DFT results

- tetragonal CrLaSi (#129): PBEsol N(E) within ~0.2 eV of EF 0.840 states/eV per atom, spin polarization ratio near the Fermi energy -34.47 %, largest on-site spin moment 2.246 μB